First-principles data

NbThGe in P4/nmm, #129; r2SCAN; phonon-limited resistivity at 300 K along the most conductive direction (r2SCAN) 16.35 micro-ohm cm; maximum-to-minimum directional resistivity ratio from the r²SCAN functional 3.56; r2SCAN electron-phonon resistivity at 77 K in the Ziman approximation 3.79 micro-ohm cm; r2SCAN phonon-limited TCR at 300 K 0.36 % per K; electron transport lifetime τtr at 300 K (Drude model, r2SCAN) 14.5 fs; unscreened plasma frequency ωp from the r²SCAN functional 3.96 eV
ordered Rb0.5Li0.5Cl in Cmcm, #63; r²SCAN+rVV10; calculated density 2.60 g cm⁻³; formation energy with respect to competing phases -2 meV atom⁻¹; E_coh per atom 3.48 eV atom⁻¹
Mo2Ti3Si3B in P63/mcm, #193; r2SCAN; calculated density 5.82 g cm⁻³; formation energy with respect to competing phases 26 meV atom⁻¹; E_coh per atom 5.79 eV atom⁻¹; N(EF) 0.45 per eV per atom
LiCsO in P21/c, #14; r²SCAN+rVV10; heat of formation -1.58 eV atom⁻¹
NaNbSe2 in P63/mmc; r²SCAN+rVV10, an upper bound; energy gain from the polar distortion 0.0 meV atom⁻¹; energy barrier for polarization reversal 0.0 meV atom⁻¹
Sr2LaP2 in P-3m1; r²SCAN+rVV10; magnetization M 0.00 μ_B/atom
Rb2KBiF6 in Fm-3m; HSE06, of the electrons alone, at long wavelengths; optical anisotropy Δn 0.000; index of refraction (n) 1.430
NbSCl3 in Cm; HSE06; calculated band gap 2.29 eV
CaSbTe2 in P4/mmm; r²SCAN+rVV10; width of the hyperbolic energy window 0.00 eV; C* (CIE L*C*h) 13; lightness L* 81; CIELAB red–green component -1; color coordinate b* 12; minimum plasma energy over polarizations 6.78 eV
BNH2 in Cmc21, #36; r²SCAN+D4; calculated density 1.83 g cm⁻³; formation energy with respect to competing phases 50 meV atom⁻¹; vs measured: BNH2 (tetragonal, P41212): density 1.115 g/cm³ (115 K, calculated from lattice parameters)
CdRbSb in P63/mmc, #194; r²SCAN+rVV10; heat of formation -0.49 eV atom⁻¹
NbCu2NaS4 in Ama2, #40; r2SCAN; ε∞ (r2SCAN) 5.18
K3Si3B2O10Cl in P1, #1, gap: HSE06, wavelength: 589, thickness: 500; r²SCAN with independent particles and HSE06's gap, where absorption reaches 1 per μm; E(α = 1 μm⁻¹) 6.78 eV
AlRh2Mg in Fm-3m, #225; r2SCAN; calculated density 7.75 g cm⁻³; formation energy with respect to competing phases -12 meV atom⁻¹; E_coh per atom 4.94 eV atom⁻¹; N(EF) 0.27 per eV per atom
ZnBe3Se4 in I-42m; HSE06; calculated band gap 3.54 eV
LiBePdBr5 in P21/m; r²SCAN+rVV10; magnetization M 0.00 μ_B/atom
Cr2LaB6 in Immm, #71; PBEsol, Reuss's bound at 300 K; PBEsol Reuss bulk modulus KR at 300 K 228 GPa
Cd2SrGe2 in I4/mmm, #139; r²SCAN, from the optical spectrum; Drude plasma energy ħω_p 3.90 eV
NbP2O7 in P-1, #2; r2SCAN; heat of formation -2.36 eV atom⁻¹
Al4PbBaO8 in Imm2, #44; HSE06; calculated minimum direct band gap 5.72 eV; calculated density 4.89 g cm⁻³; formation energy with respect to competing phases 11 meV atom⁻¹
PdSeCl in P42/mmc; r²SCAN+rVV10; volume per atom 22.3 Å³/atom
In3AsSe2S in Pmn21, #31; r2SCAN; CBM effective mass 0.16 m0
KLi2Sb in Pmmn; HSE06; volume per atom 27.5 Å³/atom
ilmenite-type NbLiO3 in R-3, #148; HSE06; calculated band gap 5.50 eV; vs measured: NbLiO3 (R3c): optical gap 3.7 eV (298 K)
Cu4Na3S4 in C2/m, #12; r²SCAN+rVV10, from the optical spectrum; Drude plasma energy ħω_p 2.16 eV
Rh6CaSi3B in P-6m2, #187; r2SCAN; heat of formation -0.75 eV atom⁻¹
ScAgCs2Cl6 in Fm-3m, #225, gap: HSE06; the Bethe-Salpeter equation (on r²SCAN's bands); BSE binding energy of the lowest singlet exciton 0.991 eV; energy of the first bright exciton relative to the lowest singlet exciton 40 meV; total oscillator strength f_tot of the first bright exciton 0.71 per nm³; lowest bright exciton oscillator strength for optimally polarised light 0.7 per nm³; singlet–triplet energy gap ΔEST 210.3 meV
TlCrO3 in R3c; r²SCAN+U+rVV10; electron DOS mass 0.41 m0; smallest splitting between the lowest and next conduction bands near the conduction band minimum 1.24 eV; lightest principal electron mass 0.42 m0; maximum directional electron effective mass 0.43 m0; energy separation to the next conduction band at the CBM 1.33 eV; valence-band DOS effective mass 11.35 m0
BePt2Sr2 in Immm, #71; phonons alone in PBEsol, at 300 K; electron λ_mfp(300 K) 10.2 nm
Na3AsS4 in Cmc21, #36; r²SCAN, of the electrons alone, at long wavelengths; index of refraction (n) 1.831; optical anisotropy Δn 0.056
Co2SrSiP in I4mm, #107; r²SCAN+rVV10 (remark: the magnetic order is undecided); magnetization M 0.00 μ_B/atom
ZnCdBa2O4 in Cm, #8; r2SCAN; calculated density 6.46 g cm⁻³; formation energy with respect to competing phases 47 meV atom⁻¹; E_coh per atom 4.36 eV atom⁻¹